Calculated properties

Task: estimate the PBEsol+DMFT at 600 K, paramagnetic result for V2SiO4 [Fd-3m, no. 227] (double counting: following, kelvin: 600).
Answer: energy gap from paramagnetic DMFT 2.3 eV, largest long-lived local moment along one axis in paramagnetic DMFT 2.9 μB and maximum DMFT instantaneous local moment √⟨m_z²⟩ 2.95 μB

Task: estimate the PBEsol+DMFT at 600 K with a fixed double counting, paramagnetic result for Heusler Ni2MnSb [Fm-3m, no. 225] (double counting: fixed, kelvin: 600).
Answer: energy gap from paramagnetic DMFT 0.0 eV, largest long-lived local moment along one axis in paramagnetic DMFT 3.6 μB and maximum DMFT instantaneous local moment √⟨m_z²⟩ 3.73 μB